Calculated properties

With revTPSS, we obtain for Zr₂LaKO₆ (No. 121) (biaxial ε_∥ = +0.8%, (001) plane) a hole mass (harmonic mean over directions) of 1.325 m_e.

With r²SCAN+rVV10, we obtain for GeZnO2 (P4mm) (remark: doubtful) a hole mass (harmonic mean over directions) of 0.954 m_e.

With GLLB-SC, we obtain for K₂GeAs₂ (No. 72) (biaxial ε_∥ = +3%, (001) plane) a hole mass (harmonic mean over directions) of 1.314 m_e.

With r²SCAN+rVV10, we obtain for SnTiBa₂O₆ (No. 123) (uniaxial strain ∥ [001]: -1%) (remark: doubtful) a hole mass (harmonic mean over directions) of 1.150 m_e.

Calculations on an ultrathin sheet of ordered In₀.₅Ga₀.₅S₀.₅Se₀.₅ (isotropic in-plane strain of +0.5%) with LDA yield a hole mass (harmonic mean over directions) of 0.276 m_e, an energy relative to the unstrained cell of 0.421 meV/atom and a mean in-plane stress, positive in tension of 0.426 N/m.

With SCAN, we obtain for Al₂LuScSe₆ (No. 14) a hole mass (harmonic mean over directions) of 0.429 m_e.

Calculations on TaCu₂TlS₄ (No. 40) (biaxial ε_∥ = -2.4%, (001) plane) with PBEsol yield a hole mass (harmonic mean over directions) of 0.971 m_e, an energy relative to the unstrained cell of 4.509 meV/atom and a mean in-plane stress, positive in tension of -1.329 GPa.

With AM05, we obtain for CaSrSn2O6 (P4/mmm) (at 1.5 GPa) (remark: doubtful) a hole mass (harmonic mean over directions) of 1.027 m_e.